- Y3Au2 (P4/mbm), (100) surface, 8.0 Å film: DFT (LDA) density of states N(E) averaged over approximately EF ± 0.2 eV 1.143 states/eV per atom